We ran binary-encounter-Bethe (BEB) theory on G0W0 levels//ωB97X-D3(BJ) on gaseous ScCl3(NCMe) (name: (acetonitrile)trichloroscandium) (remark: not checked against measurements) and found that its peak total electron-impact ionisation cross-section is 20.5 Å² and its energy of the electron-impact ionisation cross-section maximum is 70 eV.
When gaseous O2CH (name: the neutral radical of the formato ligand) is calculated with binary-encounter-Bethe (BEB) theory on G0W0 levels//ωB97X-D3(BJ) (remark: this method missed its lab check), the peak total electron-impact ionisation cross-section is 4.92 Å².